near-interface Ge dangling bond with two Si and one Ge back-bonds at SiO$_2$ on strain-relaxed Si$_{0.25}$Ge$_{0.75}$(001), 0.9 Å into the Si0.25Ge0.75 from interface 1, total charge -1, reaction: Ge-H + H in a bond of the channel → bare Ge + H2 by r2SCAN + harmonic transition-state theory (remark: one path at one site in one model; the bonds that change differ from those named; only H's modes are counted; no tunnelling; the same calculation in HSE06 missed its lab check) → kinetic isotope effect on the forward rate, hydrogen over deuterium (at 125 °C) 1.6, kinetic isotope effect on the forward rate, hydrogen over deuterium (at 400 °C) 1.4, kinetic isotope effect on the reverse rate, hydrogen over deuterium (at 125 °C) 1.9, kinetic isotope effect on the reverse rate, hydrogen over deuterium (at 400 °C) 1.8
ordered Mg$_{0.125}$Zn$_{0.875}$Se (space group F-43m), Zn-site Ir ($\mathrm{Ir_{Zn}}$), alloy with ordered site occupancy, 4b crystallographic site with 4 adjacent selenium atoms, 2.47 Å away on average by HSE06 → distance from the Ir atom to its nearest neighbour, Se (charge -1) 2.45 Å, displacement of the Ir atom from the lattice site (charge -1) 0.26 Å
polar orthorhombic (Pca21) Hf0.5Zr0.5O2 with N on 3.12% of the anion sites and compensating vacancies on 1.56% of the O sites, (111) film at 0% biaxial strain, one quasi-random Hf16Zr16O61N2 cell, uniform polarization reversal with oxygen crossing the cation planes, through Pbcm by r2SCAN+rVV10 (remark: not checked against measurements) → switching barrier 167.1 meV per formula unit, energy of the reversed state relative to the start, with the dopants left in place 18.1 meV per formula unit, spontaneous polarization (half the charge switched along c) 67.2 μC/cm², spontaneous polarization (normal to the film) 39.2 μC/cm²
the reaction Co(cyclo[CCHCHCHCH])* → Co* + cyclo[CCHCHCHCH]* on Co(0001) by harmonic transition-state theory on optB88-vdW//rev-vdW-DF2 (remark: the same calculation in rev-vdW-DF2 missed its lab check on barriers; an adsorbate's ring lies on the surface, and has nearly left its metal; the saddle has no imaginary mode on a rigid slab) → log10 of the forward rate constant in s⁻¹ (200 °C) 4.9, log10 of the forward rate constant in s⁻¹ (300 °C) 6.3, log10 of the forward rate constant in s⁻¹ (400 °C) 7.2
gas-phase reaction TiBr$_4$ + PH$_3$ → Ti(PH$_2$)Br$_3$ + HBr by transition-state theory with Eckart tunneling on ωB97M-V//ωB97X-D3(BJ) (remark: this method missed its lab check on rates) → log10 of the rate constant in cm³ molecule⁻¹ s⁻¹ (100 °C, high-pressure limit) -34.3, log10 of the rate constant in cm³ molecule⁻¹ s⁻¹ (200 °C, high-pressure limit) -29.7, log10 of the rate constant in cm³ molecule⁻¹ s⁻¹ (300 °C, high-pressure limit) -26.7, log10 of the rate constant in cm³ molecule⁻¹ s⁻¹ (400 °C, high-pressure limit) -24.5
4H-SiC (space group P63mc), Mg on Si's site next to O on C's site, 4H polytype, charge +1, spin 1/2, on the hexagonal site of C and the quasi-cubic site of Si, about C1 symmetry, nucleus: C with 4 Si at 1.88 to 1.90 Å, 2.89 Å from the atom with the most spin, the higher in isotropic coupling's size of 2 such by HSE06 → isotropic ¹³C hyperfine coupling a 13.9 MHz, axial ¹³C hyperfine coupling b (A∥ = a + 2b) 6.58 MHz, net spin on the atom (in its Voronoi cell) 0.059 electrons, net s spin on the atom (in its PAW sphere) 0.003 electrons, net p spin on the atom (in its PAW sphere) 0.035 electrons
amorphous In-Zn-O with In:Zn = 1:1, O atom (bonded to 3 In and 1 Zn; 2.55 Å from the defect) at an O vacancy (charge 0; the missing O was bonded to 1 In and 2 Zn; nearest metals Zn at 1.7 Å, In at 1.8 Å, Zn at 2.3 Å, Zn at 3.4 Å and Zn at 3.5 Å) by LAK on r2SCAN geometries (remark: such values missed their lab check; a learned potential made the glass; the structure isn't a minimum in HSE06) → quadrupole coupling C_Q of ¹⁷O -3.48 MHz
heavily doped SiGe (F-43m) with 1.56% substitution of Ge by V ([V] = 3.7×10²⁰ cm⁻³), neutral dopants arranged periodically in an ordered alloy, fixed undoped r2SCAN cell, without spin-orbit interaction by r2SCAN (remark: not checked against measurements) → mean energy of the majority-spin V d level in the valence band (above the valence band edge) -0.34 eV, bottom of the majority-spin V d level in the valence band (above the valence band edge) -0.45 eV, top of the majority-spin V d level in the valence band (above the valence band edge) -0.18 eV, filling of the majority-spin V d level in the valence band 99 %, share on V of the majority-spin V d level in the valence band 62 %